DFT results

Compound & Space group & System & Method & Result \\
\hline
Ag5Zn4In & P4/mmm & - & r²SCAN & interband ε2 at 3 eV 8.1; interband ε2 at 5 eV 2.8 \\
C₁₁H₁₃NO₃ & P2₁ & - & r2SCAN+rVV10 & electron effective mass perpendicular to the bc plane 6.3 m0; conduction-band effective mass along b 38 m0 \\
Ca2(Se2O5)(SeO3) & P-1 & - & r²SCAN & Bader volume averaged over Ca sites 11.8 Å³; Bader volume averaged over Se sites 16.5 Å³; Bader volume averaged over O sites 15.3 Å³ \\
TiNbPdZn & P4mm & - & r²SCAN & PDOS(EF) of titanium 3d orbitals per eV per atom of Ti 1.20; PDOS(EF) of niobium 4d orbitals per eV per atom of Nb 1.09; PDOS(EF) of palladium 4d orbitals per eV per atom of Pd 0.16; PDOS(EF) of zinc 3d orbitals per eV per atom of Zn 0.014 \\
SrAgRhF₆ & P312 & - & HSE06 & calculated energy band gap 4.3 eV \\
SrCaZn₂ & Amm2 & - & r²SCAN & plasma frequency 4.57 eV; square root of the mean-square Fermi velocity 5.48 ×10⁵ m/s; ρ0λ product 14.0 ×10⁻¹⁶ Ω m²; minimum plasma energy ħω_p 3.06 eV; largest principal plasma frequency 5.65 eV; resistivity scaling figure of merit ρλ for the best axis 9.69 ×10⁻¹⁶ Ω m² \\
Ca₆Si₂NF & Fm3̄m & - & r²SCAN & energy above hull (E_hull) 0.0 meV atom⁻¹; atomisation energy per atom 3.99 eV atom⁻¹; density 2.53 g/cc \\
BaAu₂Zn₂In & P3̄m1 & - & r²SCAN & barium electric field gradient (Vzz) -8.90 ×10²¹ V/m²; ηQ(Ba) 0.00; size of the Ba NMR quadrupolar coupling CQ 50.8 MHz; highest ν_NQR(Ba) 25.4 MHz; zinc electric field gradient (Vzz) 5.86 ×10²¹ V/m²; ηQ(Zn) 0.00 \\
LaCoRhGe₂ & I4̄m2 & - & r²SCAN & ρ × λ (worst axis) 19.3 ×10⁻¹⁶ Ω m² \\
Y₂Sc₂Si₂C & I4/mmm & - & r²SCAN & ρ × λ (worst axis) 252 ×10⁻¹⁶ Ω m² \\
Li₂AgReCl₈ & P2/m & - & r2SCAN+rVV10 & Re–Cl nearest-neighbor distance 2.34 Å; Ag–Cl nearest-neighbor distance 2.40 Å; Li–Cl nearest-neighbor distance 2.44 Å \\
Sr₂GaSnBi & Pmmn & 119Sn Mössbauer parameters & r2SCAN+rVV10 & Sn Mössbauer shift δ (w.r.t. CaSnO₃ or SnO₂) 2.05 mm/s; nuclear quadrupole splitting of Sn -0.74 mm/s; tin electric field gradient (Vzz) 8.86 ×10²¹ V/m²; ηQ(Sn) 0.24 \\
C₁₅H₁₄BrNO & P1̄ & - & r2SCAN+rVV10 shifted to the HSE06 gap & n(589 nm) at 6° from the b axis 1.71; refractive index at 589 nm in a direction 32° from the a axis 1.86; refractive index (589 nm, 46° from c) 1.90 \\
rubidium metatitanate (Rb₂TiO₃) & Cmce & - & r2SCAN shifted to the HSE06 gap & refractive index n along [100] at λ = 589 nm 1.69; index of refraction along b at a wavelength of 589 nm 1.78; refractive index nc at 589 nm 1.75 \\
Cd₄TeSe₃ & R3m & - & r2SCAN+rVV10 shifted to the HSE06 gap & n⊥c (λ = 589 nm) 2.77; refractive index nc at 589 nm 2.75 \\
CrP₂O₇ & P2₁/c & - & r2SCAN+U & mean atomic volume 12 Å3/atom \\